formula & system & functional & minimum Ti–As interatomic distance in charge state -1 [Å] & Ti dopant offset from the lattice site at q = -1 [Å] \\
\hline
CuAu-I AlGaAs$_2$ & titanium atom occupying an aluminum lattice site (Ti$_\text{Al}$), an ordered alloy & HSE06 & 2.54 & 0.01 \\